Calculated properties

Task: estimate the PET-MAD-S 1.6 (machine-learned potential) result for ordered Na₀.₅Li₀.₅BF₄ (Amm2).
Answer: enthalpy of formation -3.18 eV/atom

Task: estimate the PET-MAD-S 1.6 (machine-learned potential) result for CSi₂ (Cm).
Answer: enthalpy of formation 0.23 eV/atom

Task: estimate the SevenNet-0 (machine-learned potential) result for a two-dimensional crystal of HfVS₃Se.
Answer: enthalpy of formation -1.13 eV/atom

Q: What does PET-OMat-S (machine-learned potential) give for ordered WTe₁.₇₅S₀.₂₅ (Cm) (remark: doubtful: it includes the strain energy of another functional's geometry)?
A: The enthalpy of formation is -0.15 eV/atom.

Task: estimate the AM05 result for MnFeCo₃Ni₃ (P4mm) (remark: doubtful: it includes the strain energy of another functional's geometry).
Answer: enthalpy of formation -0.01 eV/atom

Q: What does DFT (LDA) give for ordered BaHf₀.₅Zr₀.₅O₃ (P4/mmm)?
A: The enthalpy of formation is -3.78 eV/atom.

Task: estimate the optB88-vdW result for AgCu₂In (F4̄3m).
Answer: enthalpy of formation 0.13 eV/atom

Task: estimate the DFT (LDA) result for TaVTe2 (R-3m).
Answer: enthalpy of formation 0.22 eV/atom

Q: What does DFT-PBE give for LuGaAl₂O₆ (R3)?
A: The enthalpy of formation is -2.78 eV/atom.

Task: estimate the DFT-PBE result for MnSnAs (Fddd).
Answer: enthalpy of formation 0.04 eV/atom

Q: What does DFT (r2SCAN) give for VCo₂Si₆ (P3̄m1) (remark: doubtful: it includes the strain energy of another functional's geometry)?
A: The enthalpy of formation is -0.29 eV/atom.

Q: What does PET-MAD-S 1.6 (machine-learned potential) give for a two-dimensional crystal of SnBi₂Te₄?
A: The enthalpy of formation is -0.28 eV/atom.

Q: What does PET-OMat-S (machine-learned potential) give for AgSnTeSe (R3m)?
A: The enthalpy of formation is -0.22 eV/atom.

Task: estimate the DFT (r2SCAN) result for ordered AlAs₀.₅P₀.₅ (P3m1) (P3m1-ordered, unlike-pair fraction 33%) (remark: doubtful: it includes the strain energy of another functional's geometry).
Answer: enthalpy of formation -0.68 eV/atom

Task: estimate the r2SCAN+D3(BJ) result for Ca₃Ga₂O₅Cl₂ (I4/mmm) (remark: doubtful: it includes the strain energy of another functional's geometry).
Answer: enthalpy of formation -2.70 eV/atom

Q: What does PET-OMat-S (machine-learned potential) give for Au₃Pd₃Sn₂ (Pm)?
A: The enthalpy of formation is -0.29 eV/atom.